With DFT (PBEsol), we obtain for the (100) surface of Mg5ZnO6 (C2/m) (12.7 Å film) a theoretical E<sub>gap</sub> of 3.2 eV.